* AlBN2 (space group Pmc21): PBE (remark: doubtful: it includes the strain energy of another functional's geometry) energy of mixing from AlN and BN in the P63mc structure 243.3 meV/atom